Relaxed structures from a DFT study of interstitial Li at the Frank partial of interstitial type in Si (Fd-3m)

They can include metastable forms and reference structures, such as a clean host or a free molecule. Learned potentials proposed many of the starting structures, and made any amorphous part.

The defect in the dipole's cell (LiSi624, charge +1), relaxed in r2SCAN:
625
Lattice="20.0514 -20.3168 -0.0005 20.2121 20.3168 -0.0013 0 0 15.3992" pbc="T T T"
Si 25.357 -12.394 0.02
Si 18.647 -9.76 0.018
Si 14.118 -9.162 0.003
Si 20.896 -9.014 0.039
Si 14.132 -6.771 0.042
Si 25.56 6.796 0.041
Si 18.794 9.023 0.039
Si 25.578 9.189 0.003
Si 21.042 9.773 0.017
Si 14.336 12.401 0.02
Si 25.372 -10.051 0.058
Si 27.656 -9.523 0.102
Si 27.655 -7.141 0.118
Si 20.916 -6.664 0.078
Si 29.918 -6.559 0.13
Si 23.196 -5.983 0.099
Si 16.367 -5.899 0.067
Si 23.227 -3.607 0.138
Si 16.378 -3.519 0.117
Si 11.797 -2.812 0.12
Si 18.656 -2.74 0.127
Li 25.652 1.941 0.128
Si 21.022 2.746 0.128
Si 27.977 2.857 0.125
Si 23.297 3.544 0.116
Si 16.445 3.606 0.139
Si 23.326 5.926 0.065
Si 16.489 5.982 0.099
Si 9.775 6.562 0.131
Si 18.767 6.673 0.078
Si 12.038 7.144 0.119
Si 12.036 9.526 0.102
Si 14.319 10.058 0.058
Si 29.94 -4.163 0.174
Si 25.525 -2.949 0.164
Si 18.699 -0.368 0.191
Si 20.974 0.376 0.192
Si 14.16 2.895 0.167
Si 9.756 4.165 0.176
Si 25.514 -0.544 0.281
Si 14.171 0.474 0.279
Si 11.911 -0.295 0.424
Si 27.81 0.272 0.428
Si 8.301 -1.339 1.473
Si 31.392 1.349 1.473
Si 6.014 -1.136 1.598
Si 33.681 1.147 1.597
Si 19.75 -19.148 1.75
Si 35.85 -1.946 1.738
Si 33.74 -1.115 1.655
Si 5.955 1.125 1.656
Si 3.845 1.955 1.739
Si 37.815 1.98 1.732
Si 22.091 18.349 1.732
Si 19.944 19.158 1.749
Si 17.563 -15.996 1.836
Si 6.386 -4.766 1.84
Si 8.504 -3.634 1.84
Si 31.203 3.646 1.849
Si 33.317 4.785 1.841
Si 22.131 16.008 1.835
Si 24.118 -16.062 1.869
Si 19.758 -15.204 1.854
Si 26.441 -13.252 1.944
Si 13.084 -13.206 1.868
Si 19.754 -12.873 1.898
Si 15.267 -12.23 1.888
Si 21.989 -12.146 1.919
Si 15.273 -9.873 1.926
Si 10.81 -9.571 1.892
Si 17.501 -9.019 1.947
Si 10.854 -7.193 1.888
Si 33.333 -4.732 1.897
Si 35.627 -4.246 1.868
Si 6.362 4.739 1.898
Si 28.844 7.219 1.89
Si 22.192 9.036 1.945
Si 28.886 9.598 1.891
Si 24.42 9.892 1.925
Si 17.704 12.156 1.919
Si 24.43 12.249 1.887
Si 19.938 12.885 1.897
Si 26.613 13.225 1.866
Si 13.251 13.259 1.944
Si 19.937 15.215 1.853
Si 28.739 -10.441 2.031
Si 22.009 -9.811 1.961
Si 24.284 -9.186 1.985
Si 31 -7.493 2.041
Si 24.305 -6.823 2.022
Si 17.516 -6.657 1.988
Si 26.587 -6.212 2.048
Si 12.976 -6.031 1.971
Si 19.779 -5.884 2.007
Si 12.964 -3.594 2.035
Si 19.808 -3.52 2.049
Si 15.225 -2.737 2.049
Si 19.874 3.534 2.049
Si 19.908 5.897 2.007
Si 26.718 6.064 1.969
Si 13.104 6.209 2.047
Si 22.169 6.674 1.988
Si 15.383 6.829 2.021
Si 8.693 7.497 2.041
Si 15.406 9.192 1.985
Si 17.681 9.821 1.961
Si 10.953 10.445 2.031
Si 26.629 -3.806 2.093
Si 28.906 -3.159 2.134
Si 22.097 -2.791 2.07
Si 22.114 -0.413 2.122
Si 17.564 0.422 2.124
Si 17.587 2.798 2.067
Si 24.428 2.782 2.114
Si 10.789 3.157 2.135
Si 26.744 3.627 2.052
Si 13.067 3.802 2.082
Si 15.298 -0.341 2.176
Si 24.384 0.345 2.182
Si 28.825 -0.723 2.441
Si 10.876 0.719 2.424
Si 8.826 -0.069 3.336
Si 30.874 0.08 3.338
Si 5.038 -1.927 3.545
Si 34.657 1.939 3.545
Si 32.542 -1.588 3.576
Si 2.883 -1.159 3.647
Si 36.811 1.169 3.646
Si 7.154 1.595 3.575
Si 20.761 -18.343 3.679
Si 36.847 -1.143 3.662
Si 2.847 1.154 3.663
Si 18.933 18.354 3.678
Si 20.832 -16.001 3.775
Si 23.049 -15.263 3.797
Si 16.471 -15.228 3.767
Si 16.432 -12.907 3.809
Si 23.078 -12.95 3.841
Si 18.644 -12.099 3.826
Si 11.955 -10.231 3.818
Si 9.707 -6.539 3.803
Si 5.182 -4.216 3.756
Si 9.726 -4.149 3.788
Si 32.25 -3.874 3.818
Si 7.444 3.881 3.819
Si 29.971 4.17 3.789
Si 34.516 4.229 3.757
Si 29.991 6.561 3.804
Si 32.126 7.722 3.796
Si 27.74 10.252 3.817
Si 21.05 12.113 3.825
Si 27.784 12.616 3.795
Si 23.262 12.921 3.808
Si 16.614 12.959 3.841
Si 23.227 15.242 3.765
Si 16.645 15.273 3.797
Si 18.861 16.012 3.774
Si 25.357 -12.394 3.87
Si 25.372 -10.051 3.908
Si 18.648 -9.759 3.868
Si 14.116 -9.164 3.854
Si 20.896 -9.011 3.889
Si 14.132 -6.772 3.892
Si 20.919 -6.661 3.929
Si 23.199 -5.974 3.95
Si 16.366 -5.9 3.917
Si 23.323 5.931 3.92
Si 16.489 5.982 3.949
Si 18.767 6.673 3.929
Si 25.562 6.793 3.896
Si 18.794 9.023 3.888
Si 25.579 9.186 3.853
Si 21.042 9.773 3.868
Si 14.319 10.058 3.908
Si 14.336 12.401 3.87
Si 27.656 -9.523 3.952
Si 27.655 -7.141 3.971
Si 29.918 -6.558 3.981
Si 29.939 -4.162 4.028
Si 23.241 -3.598 3.991
Si 16.378 -3.52 3.967
Si 25.527 -2.89 4.018
Si 11.797 -2.812 3.97
Si 18.656 -2.74 3.978
Si 18.704 -0.368 4.041
Si 20.98 0.376 4.045
Si 21.013 2.748 3.982
Si 27.905 2.82 3.979
Si 14.16 2.895 4.016
Si 16.445 3.606 3.989
Si 23.279 3.555 4.018
Si 9.756 4.165 4.026
Si 9.775 6.562 3.981
Si 12.038 7.144 3.969
Si 12.036 9.526 3.952
Si 25.525 -0.466 4.133
Si 14.171 0.474 4.129
Si 11.911 -0.295 4.274
Si 27.783 0.304 4.279
Si 8.302 -1.339 5.323
Si 31.394 1.352 5.325
Si 6.014 -1.136 5.447
Si 33.682 1.147 5.448
Si 33.741 -1.115 5.506
Si 5.954 1.125 5.506
Si 19.75 -19.148 5.6
Si 35.85 -1.946 5.588
Si 3.845 1.955 5.589
Si 37.815 1.98 5.581
Si 22.09 18.349 5.581
Si 19.944 19.158 5.599
Si 24.118 -16.062 5.719
Si 17.563 -15.996 5.686
Si 19.757 -15.204 5.704
Si 13.082 -13.208 5.717
Si 19.754 -12.873 5.747
Si 15.265 -12.231 5.738
Si 10.809 -9.573 5.741
Si 10.855 -7.194 5.737
Si 6.386 -4.767 5.69
Si 33.332 -4.732 5.747
Si 35.627 -4.246 5.718
Si 8.504 -3.634 5.69
Si 31.193 3.648 5.69
Si 6.362 4.739 5.747
Si 33.31 4.783 5.689
Si 28.841 7.215 5.737
Si 28.887 9.594 5.74
Si 24.43 12.248 5.736
Si 19.938 12.885 5.746
Si 26.613 13.224 5.716
Si 19.937 15.215 5.703
Si 22.131 16.007 5.685
Si 26.441 -13.252 5.794
Si 21.988 -12.145 5.769
Si 15.272 -9.874 5.775
Si 22.009 -9.81 5.811
Si 24.284 -9.184 5.835
Si 17.5 -9.019 5.796
Si 17.516 -6.657 5.838
Si 12.976 -6.032 5.82
Si 26.72 6.05 5.821
Si 22.169 6.677 5.842
Si 22.191 9.038 5.797
Si 15.406 9.192 5.835
Si 17.681 9.821 5.81
Si 24.42 9.891 5.775
Si 17.704 12.156 5.768
Si 13.251 13.259 5.794
Si 28.739 -10.441 5.881
Si 31 -7.492 5.891
Si 24.306 -6.82 5.871
Si 26.586 -6.203 5.896
Si 19.778 -5.884 5.857
Si 26.625 -3.795 5.932
Si 12.964 -3.595 5.884
Si 19.809 -3.52 5.898
Si 22.096 -2.79 5.917
Si 15.225 -2.737 5.899
Si 24.472 2.746 5.911
Si 17.585 2.798 5.918
Si 19.87 3.534 5.904
Si 26.729 3.613 5.887
Si 13.066 3.802 5.932
Si 19.908 5.897 5.857
Si 13.104 6.209 5.897
Si 15.383 6.829 5.871
Si 8.693 7.497 5.891
Si 10.953 10.445 5.881
Si 28.903 -3.151 5.984
Si 22.121 -0.413 5.975
Si 15.299 -0.341 6.026
Si 17.565 0.422 5.974
Si 24.386 0.35 6.026
Si 10.789 3.157 5.985
Si 28.819 -0.712 6.277
Si 10.876 0.719 6.274
Si 8.827 -0.069 7.185
Si 30.869 0.079 7.185
Si 5.037 -1.927 7.394
Si 32.54 -1.587 7.425
Si 7.154 1.595 7.425
Si 34.657 1.939 7.395
Si 20.761 -18.343 7.529
Si 2.883 -1.159 7.497
Si 36.847 -1.143 7.512
Si 2.846 1.154 7.513
Si 36.811 1.17 7.496
Si 18.933 18.354 7.528
Si 20.833 -16.001 7.624
Si 23.049 -15.263 7.647
Si 16.468 -15.228 7.616
Si 5.182 -4.216 7.606
Si 9.726 -4.15 7.637
Si 29.968 4.167 7.636
Si 34.512 4.229 7.605
Si 32.124 7.721 7.645
Si 27.784 12.615 7.645
Si 23.227 15.242 7.615
Si 16.645 15.273 7.646
Si 18.861 16.012 7.624
Si 16.431 -12.907 7.658
Si 23.078 -12.95 7.691
Si 25.357 -12.393 7.72
Si 18.644 -12.1 7.676
Si 11.955 -10.232 7.667
Si 18.648 -9.759 7.718
Si 14.116 -9.165 7.703
Si 20.896 -9.011 7.738
Si 14.132 -6.773 7.742
Si 9.706 -6.54 7.652
Si 32.249 -3.872 7.668
Si 7.444 3.881 7.669
Si 29.99 6.558 7.651
Si 25.56 6.79 7.741
Si 18.794 9.024 7.738
Si 25.579 9.183 7.702
Si 21.041 9.775 7.717
Si 27.74 10.251 7.666
Si 21.049 12.114 7.675
Si 14.336 12.401 7.719
Si 23.263 12.921 7.657
Si 16.614 12.959 7.69
Si 25.372 -10.05 7.757
Si 27.656 -9.521 7.801
Si 27.654 -7.138 7.817
Si 20.92 -6.66 7.778
Si 29.917 -6.556 7.83
Si 23.199 -5.973 7.798
Si 16.366 -5.9 7.766
Si 23.242 -3.597 7.838
Si 16.378 -3.52 7.817
Si 11.797 -2.812 7.819
Si 18.656 -2.74 7.827
Si 21.029 2.749 7.827
Si 27.899 2.824 7.819
Si 23.305 3.536 7.817
Si 16.443 3.606 7.839
Si 23.326 5.917 7.766
Si 16.489 5.982 7.799
Si 9.775 6.562 7.831
Si 18.766 6.673 7.778
Si 12.038 7.144 7.818
Si 12.036 9.526 7.802
Si 14.319 10.058 7.758
Si 29.938 -4.159 7.874
Si 25.528 -2.888 7.864
Si 18.704 -0.368 7.89
Si 20.979 0.377 7.89
Si 14.158 2.895 7.866
Si 9.756 4.165 7.876
Si 25.522 -0.466 7.975
Si 14.171 0.473 7.978
Si 11.911 -0.296 8.124
Si 27.78 0.306 8.123
Si 8.301 -1.339 9.172
Si 31.393 1.351 9.172
Si 6.014 -1.136 9.297
Si 33.68 1.147 9.297
Si 19.749 -19.148 9.45
Si 35.849 -1.946 9.438
Si 33.739 -1.115 9.354
Si 5.954 1.125 9.355
Si 3.845 1.956 9.438
Si 37.815 1.98 9.431
Si 22.09 18.349 9.431
Si 19.944 19.158 9.449
Si 17.563 -15.996 9.535
Si 6.386 -4.767 9.54
Si 8.504 -3.634 9.539
Si 31.192 3.648 9.536
Si 33.309 4.783 9.539
Si 22.131 16.007 9.534
Si 24.118 -16.062 9.569
Si 19.757 -15.204 9.553
Si 26.441 -13.252 9.644
Si 13.082 -13.208 9.566
Si 19.754 -12.873 9.597
Si 15.265 -12.231 9.587
Si 21.989 -12.145 9.619
Si 15.272 -9.874 9.624
Si 10.809 -9.573 9.59
Si 17.5 -9.019 9.646
Si 10.855 -7.194 9.587
Si 33.332 -4.732 9.595
Si 35.627 -4.246 9.568
Si 6.362 4.739 9.597
Si 28.84 7.215 9.585
Si 22.191 9.037 9.644
Si 28.887 9.594 9.589
Si 24.42 9.891 9.623
Si 17.704 12.156 9.618
Si 24.431 12.248 9.586
Si 19.938 12.885 9.597
Si 26.613 13.224 9.565
Si 13.251 13.259 9.643
Si 19.937 15.216 9.553
Si 28.739 -10.441 9.729
Si 22.009 -9.81 9.66
Si 24.284 -9.184 9.684
Si 31 -7.492 9.739
Si 24.306 -6.821 9.719
Si 17.516 -6.658 9.687
Si 26.586 -6.204 9.745
Si 12.976 -6.032 9.67
Si 19.778 -5.884 9.706
Si 12.964 -3.595 9.734
Si 19.809 -3.52 9.747
Si 15.224 -2.737 9.748
Si 24.472 2.745 9.736
Si 19.87 3.533 9.743
Si 26.729 3.612 9.732
Si 19.908 5.897 9.706
Si 26.72 6.049 9.667
Si 13.104 6.209 9.746
Si 22.169 6.676 9.682
Si 15.383 6.829 9.721
Si 8.693 7.497 9.74
Si 15.406 9.192 9.685
Si 17.681 9.821 9.66
Si 10.953 10.445 9.73
Si 26.625 -3.796 9.777
Si 28.903 -3.151 9.832
Si 22.096 -2.791 9.764
Si 22.12 -0.414 9.82
Si 17.565 0.422 9.822
Si 17.585 2.798 9.766
Si 10.789 3.157 9.835
Si 13.066 3.802 9.782
Si 15.299 -0.342 9.876
Si 24.386 0.35 9.869
Si 28.819 -0.712 10.119
Si 10.876 0.719 10.123
Si 8.826 -0.069 11.035
Si 30.868 0.079 11.032
Si 5.037 -1.927 11.244
Si 34.656 1.939 11.244
Si 32.539 -1.587 11.274
Si 2.883 -1.159 11.347
Si 36.811 1.17 11.346
Si 7.154 1.596 11.275
Si 20.761 -18.343 11.379
Si 36.846 -1.143 11.362
Si 2.847 1.154 11.363
Si 18.932 18.354 11.378
Si 20.832 -16.001 11.474
Si 23.049 -15.263 11.496
Si 16.471 -15.228 11.465
Si 16.432 -12.907 11.507
Si 23.078 -12.95 11.54
Si 18.644 -12.1 11.525
Si 11.955 -10.231 11.516
Si 9.707 -6.539 11.502
Si 5.182 -4.216 11.456
Si 9.726 -4.149 11.487
Si 32.25 -3.873 11.517
Si 7.444 3.881 11.519
Si 29.97 4.17 11.482
Si 34.515 4.229 11.452
Si 29.991 6.561 11.498
Si 32.125 7.722 11.494
Si 27.74 10.252 11.514
Si 21.05 12.113 11.525
Si 27.784 12.616 11.494
Si 23.262 12.921 11.507
Si 16.614 12.959 11.54
Si 23.227 15.242 11.465
Si 16.645 15.273 11.496
Si 18.861 16.012 11.473
Si 25.357 -12.394 11.569
Si 25.372 -10.051 11.607
Si 18.648 -9.759 11.567
Si 14.116 -9.164 11.552
Si 20.896 -9.012 11.588
Si 14.132 -6.772 11.591
Si 20.919 -6.661 11.627
Si 23.199 -5.975 11.647
Si 16.366 -5.9 11.616
Si 23.28 3.552 11.617
Si 23.323 5.93 11.612
Si 16.489 5.982 11.649
Si 18.767 6.673 11.627
Si 25.562 6.792 11.586
Si 18.794 9.023 11.588
Si 25.579 9.185 11.551
Si 21.042 9.773 11.567
Si 14.319 10.058 11.608
Si 14.336 12.401 11.569
Si 27.656 -9.523 11.65
Si 27.655 -7.141 11.664
Si 29.918 -6.558 11.679
Si 29.939 -4.162 11.72
Si 23.241 -3.598 11.685
Si 16.378 -3.52 11.666
Si 25.527 -2.892 11.71
Si 11.797 -2.812 11.669
Si 18.655 -2.741 11.676
Si 18.702 -0.369 11.74
Si 20.978 0.375 11.735
Si 21.014 2.747 11.673
Si 27.903 2.819 11.662
Si 14.16 2.895 11.716
Si 16.445 3.606 11.689
Si 9.756 4.165 11.726
Si 9.775 6.562 11.681
Si 12.038 7.144 11.668
Si 12.036 9.526 11.651
Si 25.527 -0.469 11.814
Si 14.17 0.473 11.828
Si 11.911 -0.295 11.974
Si 27.784 0.304 11.969
Si 8.301 -1.339 13.022
Si 31.392 1.348 13.02
Si 6.014 -1.136 13.147
Si 33.681 1.146 13.147
Si 33.739 -1.115 13.203
Si 5.954 1.125 13.205
Si 19.75 -19.148 13.299
Si 35.849 -1.946 13.287
Si 3.845 1.956 13.288
Si 37.815 1.98 13.281
Si 22.09 18.349 13.281
Si 19.944 19.158 13.298
Si 24.118 -16.062 13.418
Si 17.563 -15.996 13.385
Si 19.758 -15.204 13.403
Si 13.084 -13.205 13.414
Si 19.754 -12.873 13.446
Si 15.267 -12.23 13.436
Si 10.81 -9.572 13.44
Si 10.854 -7.193 13.437
Si 6.386 -4.767 13.39
Si 33.332 -4.732 13.445
Si 35.627 -4.246 13.418
Si 8.503 -3.634 13.389
Si 31.204 3.647 13.373
Si 6.362 4.739 13.447
Si 33.317 4.786 13.387
Si 28.843 7.218 13.432
Si 28.886 9.597 13.439
Si 24.43 12.249 13.436
Si 19.938 12.885 13.446
Si 26.613 13.225 13.415
Si 19.937 15.215 13.403
Si 22.131 16.008 13.384
Si 26.441 -13.252 13.493
Si 21.989 -12.146 13.468
Si 15.272 -9.873 13.474
Si 22.009 -9.811 13.51
Si 24.284 -9.186 13.534
Si 17.501 -9.019 13.495
Si 17.515 -6.657 13.537
Si 12.976 -6.031 13.52
Si 24.426 2.773 13.537
Si 26.717 6.062 13.52
Si 22.169 6.674 13.536
Si 22.192 9.036 13.495
Si 15.406 9.192 13.535
Si 17.681 9.821 13.51
Si 24.42 9.892 13.473
Si 17.704 12.156 13.468
Si 13.251 13.259 13.493
Si 28.739 -10.441 13.579
Si 31 -7.493 13.589
Si 24.305 -6.823 13.568
Si 26.587 -6.211 13.593
Si 19.778 -5.885 13.555
Si 26.63 -3.805 13.617
Si 12.964 -3.594 13.584
Si 19.806 -3.521 13.597
Si 22.095 -2.794 13.612
Si 15.224 -2.737 13.598
Si 17.587 2.798 13.617
Si 19.874 3.534 13.598
Si 26.74 3.624 13.57
Si 13.067 3.802 13.632
Si 19.908 5.897 13.556
Si 13.104 6.209 13.596
Si 15.383 6.829 13.571
Si 8.693 7.497 13.59
Si 10.953 10.445 13.58
Si 28.908 -3.159 13.681
Si 22.106 -0.417 13.673
Si 15.298 -0.341 13.725
Si 24.376 0.331 13.703
Si 17.564 0.422 13.672
Si 10.789 3.157 13.685
Si 28.825 -0.719 13.96
Si 10.876 0.719 13.973
Si 8.826 -0.069 14.885
Si 30.87 0.078 14.885
Si 5.038 -1.926 15.094
Si 32.542 -1.589 15.124
Si 7.154 1.595 15.125
Si 34.656 1.939 15.094
Si 20.761 -18.343 15.229
Si 2.883 -1.159 15.196
Si 36.847 -1.143 15.211
Si 2.847 1.154 15.213
Si 36.811 1.17 15.195
Si 18.933 18.354 15.228
Si 20.833 -16.001 15.324
Si 23.049 -15.263 15.346
Si 16.47 -15.228 15.316
Si 5.182 -4.216 15.306
Si 9.726 -4.149 15.337
Si 30.023 4.199 15.332
Si 34.515 4.229 15.304
Si 32.134 7.73 15.344
Si 27.784 12.617 15.344
Si 23.226 15.242 15.315
Si 16.645 15.273 15.346
Si 18.861 16.012 15.323
Si 23.078 -12.95 15.39
Si 16.432 -12.907 15.358
Si 18.644 -12.1 15.375
Si 11.958 -10.225 15.366
Si 9.707 -6.539 15.352
Si 32.251 -3.874 15.368
Si 7.444 3.881 15.369
Si 29.996 6.583 15.351
Si 27.74 10.253 15.365
Si 21.05 12.114 15.375
Si 23.262 12.921 15.357
Si 16.614 12.959 15.39
